Calculated properties

* L12 Fe3Ga [Pm-3m, No. 221], -2.4% uniaxial strain along [001]: LDA magnetic moment per atom 1.61 μ_B/atom
* Cr3GeO8 [Pmmm, No. 47]: GGA-PBE density 5.087 g/cm³, ⟨dNN⟩ 1.907 Å, cell parameter a 2.913 Å, unit-cell edge length b 6.318 Å, lattice constant c 6.325 Å, ⟨d⟩ from the Ge site to its 6 NNs 1.913 Å
* Cl4IK5 [R-3m, No. 166]: AM05 (remark: doubtful: it includes the strain energy of another functional's geometry) heat of formation -1.83 eV atom⁻¹
* CdGeH2O4 [Pm, No. 6]: GGA-PBEsol average electron effective mass 0.25 mₑ